DFT results

We ran harmonic transition-state theory on optB88-vdW//rev-vdW-DF2 on MoOI₃(a) → MoI₃(a) + O(a) on the Si-terminated (110) face of Mo₃Si (remark: the same calculation in rev-vdW-DF2 missed its lab check on barriers) and found that its log10 of the forward rate constant in s⁻¹ (200 °C) is 5.7, its log10 of the forward rate constant in s⁻¹ (300 °C) is 7.0, its log10 of the forward rate constant in s⁻¹ (400 °C) is 7.9 and its log10 of the backward rate constant in s⁻¹ (300 °C, per site at unit coverages) is 5.6. When interstitial O in a stack of monoclinic HfO₂(001) sandwiched between Ti₃AlC(001) electrodes (interface 1, 7.6 Å between the defect and the outermost electrode plane, in m-phase HfO₂, 7.5·10¹³ cm⁻²) is calculated with HSE06 (remark: one site in one model; the defect moves or rebonds away from this site; a lone defect's would differ; run without spin; only one void was searched; not checked against measurements), the formation energy at the electrode's Fermi level (against O2 molecules) is -4.71 eV. When the gas-phase dissociative ionization e⁻ + AlMe(tBu) → AlMe + tBu⁺ + 2 e⁻ is calculated with B2GP-PLYP-D3(BJ)//ωB97X-D3(BJ) (remark: not checked against measurements), the thermochemical threshold energy at 0 K is 8.05 eV. We ran CCSD(T)//ωB97X-D3(BJ) on the gas-phase electron-impact dissociative ionization e + HNCO → NCO⁺ + H + 2e (parent molecule: isocyanic acid) and found that its thermochemical threshold energy at 0 K is 16.40 eV. We ran CCSD(T)//ωB97X-D3(BJ) on the gas-phase dissociative ionization e⁻ + GaEt2Cl → GaEtCl + C2H5⁺ + 2 e⁻ (remark: not checked against measurements) and found that its thermochemical threshold energy at 0 K is 11.11 eV. We ran r²SCAN+rVV10//rev-vdW-DF2 on Ti(N(CH₃)₂)* → Ti* + N(CH₃)₂* on Ti₅Si₃(0001) (mixed Si/Ti termination) (remark: this method puts whole depositions too far uphill; run without spin, with rev-vdW-DF2's change with spin added; the program warned about an electronic state) and found that its reaction energy (each species adsorbed separately) is -0.08 eV. We ran r²SCAN+rVV10 on Gd/Ta-codoped ZrO₂ in the antipolar Pbca phase, 3.12 cation% Gd and 3.12 cation% Ta (relaxed lattice parameters and positions (zero stress), one Zr₃₀GdTaO₆₄ SQS, no configurational averaging) and found that its effective coordination number of Gd is 6.9, its mean bond length of Gd is 2.294 Å, its effective coordination number of Zr is 6.8, its mean bond length of Zr is 2.150 Å, its effective coordination number of Ta is 6.7 and its mean bond length of Ta is 2.051 Å. When Mo2NiB2 (Immm) (r2SCAN structure, axes a < b < c) is calculated with r2SCAN, the ballistic conductance per area (across the (111) plane) is 0.443 ×10¹⁵ S/m². We ran LAK on r²SCAN geometries on an O atom (bonded to 2 Ga and 1 Zn; 3.89 Å from the defect) at interstitial H (charge -1; as H on metal; nearest metals Zn at 1.7 Å, In at 1.8 Å, In at 2.7 Å, Zn at 3.3 Å and In at 3.4 Å) in amorphous In-Ga-Zn oxide (In:Ga:Zn = 1:3:6) (remark: such values missed their lab check; a learned potential made the glass; usually not the lowest form at this charge) and found that its quadrupole coupling C_Q of ¹⁷O is 4.90 MHz. When *MoO₂(CH₃)Cl + *H → *MoO₂Cl + *CH₄ on Mo(110) is calculated with optB88-vdW//rev-vdW-DF2 (remark: this method puts whole depositions too far uphill), the reaction energy (each species adsorbed separately) is 0.27 eV. When the reaction BH* → B* + H* (decomposition of an adsorbed fragment; the group's H moves to a surface Ge atom that is two bonds from its site) bridging the two atoms of one dimer (Ge and Ge) on otherwise clean Si(001)-2×1, with its top layer of Ge (2.36 nm² cell) is calculated with rev-vdW-DF2//r²SCAN+rVV10 (remark: r2SCAN+rVV10 missed its lab check on barriers; other bonds change too), the reverse barrier is 1.49 eV. When an isolated neutral N–Ca atom pair (lowest potential curve found, separated-atom asymptote set to zero) is calculated with scalar-relativistic CCSD(T) (remark: not checked against measurements), the interaction energy (0.1 Å apart) is 10343.9 eV, the interaction energy (0.125 Å apart) is 7268.1 eV, the interaction energy (0.15 Å apart) is 5367.6 eV, the interaction energy (0.2 Å apart) is 3178.2 eV, the interaction energy (0.25 Å apart) is 2003.2 eV and the interaction energy (0.3 Å apart) is 1327.7 eV. When the reaction [Fe(H₂O)₆]²⁺ + C₅H₇O₂⁻ ⇌ [Fe(C₅H₇O₂)(H₂O)₄]⁺ + 2 H₂O in aqueous solution (ligand, in any protonation state: acetylacetonate) is calculated with ωB97M-V/SMD//B3LYP-D4 with no outer waters (remark: this method missed its lab check; the method's mean absolute error on like measurements is 8.1 log units), the log10 of the binding constant at 25 °C is 14.8 and the standard Gibbs energy of reaction at 25 °C is -84.7 kJ/mol. We ran RPBE on interstitial oxygen in the asymmetric Σ75 52.2° grain boundary (3 4̄ 0)/(2 1̄1 10) of body-centred cubic tungsten (ML-potential energy ranking 15 of 117 (1 = lowest energy), solute loading 0.66 atoms per nm²) (remark: not checked against measurements) and found that its segregation energy from its most stable site in bulk W (negative if bound) is -2.43 eV. When an isolated pair of neutral Ru and Cd atoms (lowest electronic state found, head-on collision, by centre-of-mass energy) is calculated with scalar-relativistic ωB97M-V (remark: not checked against measurements), the distance of closest approach (at 1 eV) is 2.148 Å, the distance of closest approach (at 3 eV) is 1.982 Å, the distance of closest approach (at 10 eV) is 1.742 Å, the distance of closest approach (at 30 eV) is 1.480 Å, the distance of closest approach (at 100 eV) is 1.190 Å and the distance of closest approach (at 300 eV) is 0.934 Å. When gaseous TiCl4(PH3) (name: tetrachloro(phosphine)titanium) is calculated with ωB97M-V without VV10//ωB97X-D3(BJ), the dipole moment is 4.22 D. When an extra Ge atom in amorphous Al2O3 (charge +1, Fermi level at mid-gap, mean over cells' lowest sites) is calculated with HSE06 on r²SCAN geometries (remark: not checked against measurements; a learned potential made the glass), the solution energy (against a free Ge atom) is -1.47 eV. We ran HSE06 on In-site Al (Al_In) in cubic In₂O₃ (6-coordinate In site, mean In–O bond length 2.19 Å, spin-only moments 1 μB (charge +1) and 0 μB (charge 0), charge 0 in a higher-lying local minimum) (remark: such energies were too low in their lab check) and found that its vertical emission energy if radiative (electron capture at charge +1) is 0.47 eV. We ran DD-PBE0 on HSE06 geometries on N on O's site next to interstitial H in monoclinic ZrO2 (P21/c) (charge +1, spin 1/2, on the O site with 3 Zr at a mean 2.09 Å, about C1 symmetry, nucleus: Zr with 6 O at 2.05 to 2.23 Å and 1 N at 2.37 Å, 2.37 Å from the atom with the most spin) (remark: this charge is never the stable one) and found that its quadrupole coupling eQVzz/h of ⁹¹Zr is -37.6 MHz and its net spin on the atom (in its Voronoi cell) is 0.008 electrons. We ran PBEsol + transition-state theory with r²SCAN vibrations on Y_Al-V_Al pair in Al₃Y (P6₃/mmc) (remark: the same calculation in r2SCAN missed its lab check on diffusion in compounds) and found that its log10 of the defect's own diffusion coefficient in cm²/s at 300 °C (in the basal plane) is -21.1. We ran HSE06 on r²SCAN geometries on an O atom (bonded to 3 In and 1 Ga; 2.48 Å from the defect) at interstitial H (charge -1; as H on metal; nearest metals In at 1.8 Å, In at 2.0 Å, Ga at 2.8 Å, In at 3.1 Å and Zn at 3.2 Å) in amorphous In-Ga-Zn oxide (In:Ga:Zn = 2:2:1) (remark: such values missed their lab check; a learned potential made the glass; usually not the lowest form at this charge) and found that its quadrupole coupling C_Q of ¹⁷O is -2.88 MHz. When chlorine substituting for oxygen in amorphous indium gallium zinc oxide (In:Ga:Zn = 4:2:3) (site-averaged value) is calculated with DD-PBE0 (remark: a learned potential made the glass; not checked against measurements; some of its traps are shallow in r2SCAN, and may ionise in a larger cell), the transition level below conduction band (+1/-1) is -0.59 eV. We ran transition-state theory on r²SCAN+rVV10 on the reaction Si-O + NH3 → Si-NH2 + H-O of one molecule with one Si-O bond in methyl-terminated OSG (SiCOH) with Me/Si = 1.0 (Si₂₂C₂₂O₃₃H₆₆ cell) (attack at Si bearing 3 O and 1 C, leaving O 2-fold coordinated by Si with a 128° bond angle, one 1.65 Å bond chosen for low TS and product energies) (remark: not checked against measurements; the glass is a bond-switching model; may be several orders of magnitude too high; no tunnelling or back reaction) and found that its log10 of the rate constant in s⁻¹ (once the molecule is beside the bond, 25 °C) is -9.0 and its log10 of the rate per bond in s⁻¹ (in equilibrium with the gas at 1 bar, 25 °C) is -12.1. We ran r²SCAN-D4//ωB97X-D3(BJ) on the gas-phase dissociative electron attachment e⁻ + MoCl5(OMe2) → MoCl4(OMe2) + Cl⁻ (remark: not checked against measurements) and found that its thermochemical threshold energy at 0 K is -1.51 eV. When gaseous RhHF2 (name: difluorohydridorhodium) is calculated with ωB97X-D3(BJ), the zero-point energy is 0.284 eV. We ran harmonic transition-state theory on rev-vdW-DF2 on Br atom transfer from adsorbed SiBrI₂ to the Si-terminated (112) surface of tetragonal MoSi₂, leaving SiI₂* (remark: this method missed its lab check on barriers; the surface itself rearranges) and found that its log10 of the forward rate constant in s⁻¹ (200 °C) is 7.7, its log10 of the forward rate constant in s⁻¹ (300 °C) is 8.5 and its log10 of the forward rate constant in s⁻¹ (400 °C) is 9.1. When wurtzite GaN with 37.5% Sc on the cation sublattice (relaxed lattice parameters and positions (zero stress), one Ga₃₀Sc₁₈N₄₈ SQS, no configurational averaging) is calculated with r2SCAN, the lattice constant a is 3.320 Å and the lattice constant c is 5.211 Å. We ran RPBE//rev-vdW-DF2 on the decomposition of surface-bound CH₃NHCCH₂ to surface-bound CH₂CNHCH₂ and hydrogen adatom on Ni(111) and found that its activation barrier from the adsorbed reactant is 1.05 eV. When a Zr–H defect pair (Zr_Hf–Hᵢ) in monoclinic HfO₂ (charge +1, C1 symmetry, local vibrational mode: the 2nd highest of 2, a bend or wag of H across its bond to O) is calculated with r2SCAN, the harmonic wavenumber is 952 cm-1 and the harmonic wavenumber (¹⁸O in place of ¹⁶O at an O 0.98 Å from the defect's H) is 948 cm-1. When a C atom (in a molecule with no bond to the surface; bonded to 2 H and 2 C; C-C 1.53 Å) of intact adsorbed BuPO3H2 on silanol-terminated SiO₂ (α-cristobalite, (101) face) with 4.9 single ≡Si–OH sites per nm² (coverage 0.61 × 10¹⁴ cm⁻²) is calculated with PBEsol ΔSCF on r²SCAN+rVV10 geometries (remark: not checked against measurements), the core-level C 1s binding-energy shift (relative to C bonded to 2 H and 2 C in gaseous BuPO3H2, 1.52 and 1.53 Å from its heavy neighbours) is -0.14 eV. When a Ga atom (bonded to 5 O; 3.59 Å from the defect) at an O vacancy holding one H (charge +1; as H on metal; the missing O was bonded to 1 In, 2 Ga and 1 Zn; nearest metals Zn at 2.0 Å, Ga at 2.2 Å, In at 2.3 Å, Zn at 3.3 Å and Ga at 3.4 Å) in InGaZnO₄ in the amorphous phase is calculated with r2SCAN (remark: not checked against measurements; a learned potential made the glass; includes a lasting rearrangement of the glass; without the cell's charged background, about 0.2 eV higher per unit of positive charge; with the core hole its sign may differ), the initial-state Ga 1s binding-energy shift (relative to its element's mean in the defect-free film) is -0.07 eV and the initial-state Ga 1s binding-energy shift (relative to the same atom without the defect) is 0.02 eV. When a Cr interstitial (Crᵢ) in 4H-SiC is calculated with DD-RSH-CAM (remark: a lower state may be missing; less sure for a partly filled d or f shell; this method missed its lab check), the transition level above valence band (+3/+2) is 0.80 eV, the transition level below conduction band (+3/+2) is 2.54 eV, the transition level above valence band (+2/+1) is 1.50 eV, the transition level below conduction band (+2/+1) is 1.84 eV, the transition level above valence band (+1/0) is 2.86 eV and the transition level below conduction band (+1/0) is 0.47 eV.